Crystal	Symmetry	Theory	Electron effective mass at 2° from the a axis [m_e]	Electron effective mass at 2° from the normal to the ab plane [m_e]	Electron m* (∥ b) [m_e]
Tl₃BiPu₂Se₆	No. 12	r²SCAN+rVV10	4.4	29	36